Computed values

We ran r²SCAN+rVV10 on orthorhombic antipolar Hf0.5Zr0.5O2 (space group No. 61, Pbca) containing calcium on 3.12% of its cation sites and charge-balancing oxygen vacancies on 1.56% of its O sites (coherent with the (111) plane of the polar phase at -1% biaxial strain, in its own most stable orientation, one SQS supercell (Zr16Hf15CaO63)) and found that its effective coordination number of Ca is 5.9, its mean bond length of Ca is 2.294 Å, its effective coordination number of Hf is 6.7, its mean bond length of Hf is 2.123 Å, its effective coordination number of Zr is 6.7 and its mean bond length of Zr is 2.143 Å.